Computed values

PET-OMat-S (machine-learned potential) run on Ru4Mo (P-6m2), (0001)-plane biaxial strain: +1% finished: energy difference ΔE with respect to the unstrained lattice = 4.383 meV/atom, average in-plane stress (tensile positive) = 4.933 GPa
SevenNet-l3i5 (machine-learned potential) run on PrPtGa3 (I-4m2) finished: V/N = 19.6 A^3/atom
SCAN run on GaP (R-3m) (remark: doubtful: it includes the strain energy of another functional's geometry) finished: ΔE relative to the ZB phase = 139.8 meV/atom
PET-OMat-S (machine-learned potential) run on rock-salt LiBr, sheared by +1.8% between the [001] and [110] axes finished: energy difference ΔE with respect to the unstrained lattice = 0.419 meV/atom, tangential stress = 0.360 GPa
DFT (PBEsol) run on Al6Zr3Hf3C10 (P-3m1) finished: mean density of states in a window of roughly ±0.4 eV centred on EF = 0.091 states/eV per atom
AM05 run on B2PN, two-dimensional crystal, isotropic in-plane strain of -1.5% (remark: without LO-TO splitting) finished: highest phonon wavenumber at q = 0 (without LO–TO splitting) = 1346 cm-1
DFT (r2SCAN) run on Ti2AlC MAX phase (P63/mmc) finished: mean density of states in a window of roughly ±0.2 eV centred on EF = 0.324 states/eV per atom
DFT (PBEsol) run on Rh3W (P63/mmc) (remark: doubtful: it includes the strain energy of another functional's geometry) finished: formation energy = -0.28 eV per atom